Calculated properties

amorphous oxide with a metal composition of In:Ga:Zn = 3:1:2, O atom (bonded to 3 In and 1 Zn; 2.72 Å from the defect) at interstitial H (charge -1; as H on metal; nearest metals In at 1.9 Å, In at 2.0 Å, Zn at 2.3 Å, Zn at 2.8 Å and In at 3.2 Å) / r²SCAN (remark: such values missed their lab check; a learned potential made the glass; usually not the lowest form at this charge) / electric quadrupole coupling constant C_Q of the O-17 nucleus: 3.78 MHz / EFG asymmetry parameter η: 0.63
decomposition of adsorbed SiH$_{2}$I$_{2}$ to adsorbed SiH$_{2}$I and adsorbed I on silicon-terminated Mo$_{3}$Si(110) with 8.9 preadsorbed silicon atoms per square nanometer, 1.35 nm² cell / harmonic transition-state theory on rev-vdW-DF2 (remark: this method missed its lab check on clean surfaces' barriers; DFT didn't follow the whole path) / log10 k$_{f}$(200 °C) in s⁻¹: 9.3 / log10 k$_{f}$(300 °C) in s⁻¹: 9.7 / log10 k$_{f}$(400 °C) in s⁻¹: 10.0 / 300 °C reverse rate constant per site at unit coverages, log10(k/s⁻¹): 0.5 / reactive sticking coefficient at 300 °C (log10): -1.7
In-Zn-O in the amorphous phase (In:Zn at. ratio 1:5), O atom (neighbours Zn at 1.91 Å (which has 4 O), In at 2.11 Å (5 O), In at 2.14 Å (5 O); 2.6 Å from the defect) at an O vacancy holding two H (charge 0; as two H on metals; the missing O was bonded to 4 Zn; nearest metals Zn at 1.7 Å, Zn at 2.0 Å, Zn at 2.1 Å, Zn at 2.6 Å and In at 3.1 Å) / HSE06 ΔSCF on r²SCAN geometries (remark: not checked against measurements; a learned potential made the glass) / E$_{B}$(O 1s) − ⟨E$_{B}$(O 1s, defect-free film)⟩: 0.18 eV
formation of neutral [Ce(C$_{6}$H$_{5}$O$_{7}$)(H$_{2}$O)$_{6}$] and H⁺ from the [Ce(C$_{6}$H$_{6}$O$_{7}$)(H$_{2}$O)$_{6}$]⁺ cation in water, ligand, in any protonation state: citrate / ωB97M-V/SMD//B3LYP-D4 with no outer waters and a literature proton hydration energy (remark: this method missed its lab check; the method's mean absolute error on like measurements is 4.1 log units) / acid dissociation exponent at 25 °C: 3.3 / standard reaction Gibbs energy at 25 °C: 19.0 kJ/mol
HfO$_{2}$:La,H (P21/c monoclinic) with 3.12% cation-site La and 1.56% anion-site H, stress-free, one quasi-random Hf31LaO63H cell / r²SCAN+rVV10 / mean static relative permittivity at constant strain: 17.6 / lowest principal static dielectric constant at constant strain: 14.6 / middle principal static relative permittivity at fixed strain: 18.4 / largest principal static dielectric constant at fixed strain: 19.9
lanthanum in place of an nickel atom in amorphous Ni$_{50}$Zr$_{50}$, mean over sites / r²SCAN (remark: not checked against measurements; a learned potential made the glass; only 2 sites gave a value) / substitutional formation energy referenced to bulk La and bulk Ni: 2.69 eV
anatase titanium dioxide, substitutional vanadium impurity at the Ti site, charge -1, spin 1, about C2v symmetry, nucleus: Ti with 6 O at 1.93 to 2.01 Å, 3.0 Å from the atom with the most spin, mean of 2 alike / DD-PBE0 on HSE06 geometries (remark: not checked against measurements) / quadrupole coupling constant eQV_zz/h for titanium-47: 1.56 MHz
hydroxylated (0001) surface of wurtzite ZnO with 5.6 bridging OH groups per nm², surface O atom (bonded to H and Zn, and to Ga of the adsorbate; 0.4 Å above the adsorbate-free surface's top heavy atom) beside the adsorbed product of the step O-H* + O-GaMe2* → (O)2GaMe* + CH4 (earlier: GaMe3 binds at O-H and loses Me as CH4), coverage 0.92 per nm² / r²SCAN+rVV10 (remark: the slab has an unscreened polarization field; the product may have lower forms) / r(O-H): 0.96 Å / r(O-Zn): 2.17 Å / r(O_surf–Ga_ads): 1.97 Å
reactant complex of the gas-phase protolysis Al(CH3CH(CH3)O)(CH3)(NH2) + NH3 → Al(CH3CH(CH3)O)(NH2)2 + CH4, singlet / ωB97M-V//ωB97X-D3(BJ) (remark: not checked against measurements) / H$_{rel}$ (298 K, separated reactants as zero): -93.6 kJ/mol
amorphous In-Ga-Zn oxide (In:Ga:Zn = 2:1:3), Ga atom (bonded to 4 O at 1.81 to 1.86 Å), defect-free, quenched sample 7 / LAK on r²SCAN geometries (remark: such values missed their lab check; a learned potential made the glass) / ⁷¹Ga C_Q: 9.8 MHz
Si_Hf near the o-phase Hf$_{0.5}$Zr$_{0.5}$O$_{2}$(100)/amorphous SiO$_{2}$ heterointerface, 6.3 Å into the orthorhombic Hf0.5Zr0.5O2 from interface 1, at a site bonded to 7 O / r²SCAN (remark: one site in one model; involves a charge at which the stack's own anions bond to each other; the same calculation in HSE06 missed its lab check) / spacing of the (q/q−1) and (q+1/q) charge transition levels, U_eff = ε(q/q−1) − ε(q+1/q), at q = +1: -0.06 eV
P6₃mc phase of ZnO with 1.39% of its zinc atoms replaced by bismuth (5.9×10²⁰ cm⁻³), periodic array of neutral dopants, at the undoped r2SCAN lattice, no spin-orbit coupling / r²SCAN (remark: the same calculation in HSE06 missed its lab check) / theoretical change in the gap between the host-like VBM and CBM on doping: 0.191 eV
the gas-phase abstraction Sc(Me-amd)3 + H → Sc(CH3NC(CH3)NCH2)(Me-amd)2 + H2, Me-amd: N,N'-dimethylacetamidinate / ωB97M-V//ωB97X-D3(BJ) (remark: this method missed its lab check on activation energies) / activation enthalpy at 298 K relative to the separated reactants on the doublet surface: 6.2 kJ/mol
α-cristobalite SiO2(101) with 4.9 single silanols per nm², reaction O-SiH(NMe2)2* + OH → O-SiH(NMe2)(NMeCH2)* + H2O (hydrogen abstraction by a radical; following O-H* + SiH(NMe2)3 → O-SiH(NMe2)2* + HNMe2; the grafted Si is bonded to one O of the surface), 1.63 nm² cell / RPBE//r²SCAN+rVV10 (remark: not checked against measurements; an electron probably moves, or a bond changes, on adsorption; the surface has already gained unpaired spins) / reactant adsorption energy (negative if bound): -1.52 eV
a-InGaZnO$_{4}$ (6.9 OH/nm²), band of the Al-O stretch of OH bonded to Al and In (one mode per cell) at the reacting site before the step O-H* + O-AlCl2* → (O)2AlCl* + HCl (earlier: AlCl3 monomer binds at O-H and loses Cl as HCl), 1.2 nm² cell / rev-vdW-DF2 (remark: not checked against measurements; one small patch, and a learned potential made the glass; other bonds also changed, which the equation doesn't show) / integrated IR absorption intensity per cell, polarised along the surface normal: 42 km/mol
β-silicon nitride, nearest-neighbor Mg$_\text{Si}$–Hf$_\text{Si}$ pair, net spin 0 μB at charge 0 and 1 μB at charge -1 / DD-r²SCAN (remark: such values missed their lab check) / relaxation energy in charge state -1, from the equilibrium geometry of charge state 0: 3.80 eV
a single Os adatom on monolayer MoSe2 / r²SCAN+rVV10 (remark: this method missed its lab check on metal adatoms; the adatom is metastable, as it's lower once it enters or rearranges the surface) / adatom adsorption energy, E$_{ads}$ = E(slab+atom) − E(slab) − E(atom): -2.495 eV
interstitial O near the SiO$_{2}$/GaN(1$\bar{1}$00) interface, 5.4 Å into the GaN from interface 1, bonded to 4 Ga at charge +2, bonded to 1 Ga + 1 N at charge 0 / HSE06 (remark: one site in one model; the defect moves or rebonds away from this site) / net spin magnetic moment in charge state +1: 1 Bohr magnetons / distance from the O atom to its nearest bonded neighbor, Ga, in the +1 charge state: 1.974 Å / intrinsic atomic orbital (IAO) partial charge of O in charge state +1: -0.71 e / largest Hirshfeld atomic magnetic moment, on N, in charge state +1: 0.55 Bohr magnetons
the reaction cyclo[C(CH3)N(CH3)SiH2N(CH3)]* → cyclo[C(CH3)N(CH3)SiHN(CH3)]* + H* on Ni/Si-terminated NiSi(010) (axes b < a < c) / r²SCAN+rVV10//rev-vdW-DF2 (remark: the same calculation in rev-vdW-DF2 missed its lab check) / activation barrier relative to the adsorbed reactant: 0.30 eV
clean (111) surface of iridium, band of the rock of CH3 bonded to Si (mixed with the antisymmetric Si-C stretch of CH3 bonded to Si; the 2nd highest in wavenumber of 3 such; 2 modes per cell) at the reacting site before the step SiMe3* → SiMe2* + Me* (earlier: SiMe3(NMe2) dissociates at its bond to NMe2), 1.0 nm² cell / r²SCAN+rVV10 / share of the assigned vibration in the band: 63 %
2H-MoSe2 (P63/mmc) with S on 1% of the Se sites (3.2×10²⁰ cm⁻³), bulk layered crystal, periodic array of neutral dopants, at the undoped r2SCAN+rVV10 lattice, no spin-orbit coupling / LAK on r²SCAN+rVV10 geometries (remark: not checked against measurements) / scattering potential of the dopant for conduction electrons (product of cell volume and r.m.s. matrix element, wave vector change 0.76 Å⁻¹, 0.00 eV from the band edge): 2 eV Å³
unfunctionalized NiAl(110), ordered monolayer of the amine C4H11N (R-NH2 → RNH2*, R = butyl), 3.46 molecules per nm², 2 per cell / optB88-vdW on rev-vdW-DF2 geometries (remark: not checked against measurements; noisy by about 0.05 eV) / surface work function prior to functionalisation: 4.89 eV
rupture of the Si–N linkage of Si(NH$_{2}$)F$_{2}$-N(SiH$_{3}$)$_{2}$, a molecular model of silicon nitride, by F⁻ together with NH$_{4}$⁺ in aqueous medium, 3 further explicit waters, etchant at 1 mol/L, its parts already together, associative path / PBE0-D3(BJ)/SMD//B3LYP-D4 (remark: this method missed its lab check; probably overstates the barrier, as another protonated group would leave first; counts from a minimum that may not be reached; ωB97M-V's Si-N barriers are far below those from measured etch rates) / Gibbs energy of activation at 25 °C taken as the largest increase from the reactants or any preceding minimum on or off the reaction path: 45.6 kJ/mol / log₁₀(k$_{TST}$/s⁻¹) per bond (25 °C, [preassociated etchant] = 1 M): 4.8
ordered Sc$_{0.125}$Al$_{0.875}$N in Cm, Pb$_\text{Al}$, an ordered alloy, on the 2a site with 4 N neighbours at a mean 1.91 Å, with the pure elements as reservoirs / rev-vdW-DF2 with HSE06 band edges (remark: not converged with the cell's size; not checked against measurements) / defect formation energy E^f for a mid-gap Fermi level: 6.08 eV / ground-state defect charge for E$_{F}$ − E$_{V}$ = E$_{g}$/2: 1 e
an O vacancy in amorphous In-Ga-Zn oxide (In:Ga:Zn = 1:3:6), mean over sites / DD-PBE0 + transition-state theory with r²SCAN prefactors (remark: a learned potential made the glass; not checked against measurements) / log₁₀ Γ$_{v}$ (Γ$_{v}$ in s⁻¹), minimum-barrier vacancy hop, charge +2, T = 100 °C: 2.6 / log₁₀ Γ$_{v}$ (Γ$_{v}$ in s⁻¹), minimum-barrier vacancy hop, charge +2, T = 250 °C: 5.6
gaseous InCl2(NEtMe), name: dichloro(ethylmethylamido)indium / binary-encounter-Bethe (BEB) theory on G0W0 levels//ωB97X-D3(BJ) (remark: not checked against measurements) / electron-impact TICS at 70 eV: 22.0 Å² / electron-impact TICS at 100 eV: 21.4 Å² / electron-impact TICS at 200 eV: 17.0 Å² / electron-impact TICS at 500 eV: 10.1 Å² / electron-impact TICS at 1000 eV: 6.14 Å²
gallium nitride, nearest-neighbor Mg$_\text{Ga}$–B$_\text{Ga}$ pair, charge 0, spin 1/2, about C1 symmetry, nucleus: B with 3 N at 1.48 to 1.55 Å, part of the defect, 2.79 Å from the atom with the most spin / r²SCAN on HSE06 geometries / nuclear quadrupole coupling constant of ¹¹B: 3.59 MHz / spin density integrated over the atom's Voronoi cell: -0.003 electrons
initially bare (111)-oriented Cu$_{2}$O after a surface uptake of 0.8 × 10¹⁴ HCl/cm², 1.24 nm² cell / r²SCAN+rVV10 (remark: a rebuilt layer, which a real surface needn't reach; its electronic state is in doubt) / mean net atomic charge (Bader) of added H with 1 O neighbours: 0.58 e / r(H-O), average bond length for added H atoms bonded to 1 O: 0.965 Å
vacant Al site near the boundary between Al$_{2}$O$_{3}$ and Al$_{0.25}$Ga$_{0.75}$N(0001), 6.0 Å into the Al0.25Ga0.75N from interface 1, the Ga face, (0001), of Al0.25Ga0.75N against Al2O3, at a site bonded to 4 N / HISS (remark: one site in one model; a metastable level in HSE06; a broken-symmetry spin state; the same calculation in HSE06 missed its lab check) / trap energy E$_{T}$ − E$_{V}$ for the +1/0 transition, with respect to the Al$_{0.25}$Ga$_{0.75}$N valence band: 1.64 eV
Ge–Si bond cleavage in Ge(SiH$_{3}$)(OH)$_{2}$-SiH$_{3}$ (a cluster model of SiGe) by HF in aqueous solution, 2 further explicit waters, etchant at 1 mol/L, an alternative to the lowest path found, direct path with no adduct / ωB97M-V/C-PCM//B3LYP-D4 (remark: this method missed its lab check; ωB97M-V's barriers for Ge and SiGe are far above those from measured etch rates) / overall free-energy barrier ΔG‡ (25 °C, largest climb from the reactants or any earlier minimum): 172.1 kJ/mol
reaction Ni(dmap)2* → Ni(dmap)* + dmap* on Al-terminated Ni2Al3(10-11), dmap: 1-dimethylamino-2-propoxide / rev-vdW-DF2 (remark: this method puts whole depositions too far uphill) / reaction energy relative to isolated adsorbed species, without coadsorbate interactions: -0.92 eV
monoclinic zirconia, nearest-neighbor Vac$_\text{O}$–Sr$_\text{Zr}$ pair, charge +1, spin 1/2, on the O site with 3 Zr at a mean 2.09 Å, about C1 symmetry, nucleus: Zr with 7 O at 2.02 to 2.38 Å, 2.34 Å from the atom with the most spin / HSE06 (remark: this charge is never the stable one; the isotropic part is numerically unsure by about 3 MHz; the isotropic part lacks core polarization) / ⁹¹Zr isotropic hyperfine coupling constant: 11.4 MHz